{"formula": "Al₈N₂P₄SbAs", "sg": "Amm2", "xc": "SCAN", "density of states within about 0.4 eV of the Fermi energy [states/eV per atom]": 0.042}
{"formula": "RbFeCl₃", "sg": "Pm-3m", "case": "uniaxially strained by +0.75% along [001]", "xc": "LDA+U", "remark": "doubtful: the average over energy may be far from the value at the Fermi level itself, and can even change the other way", "density of states within about 0.4 eV of the Fermi energy [states/eV per atom]": 0.822}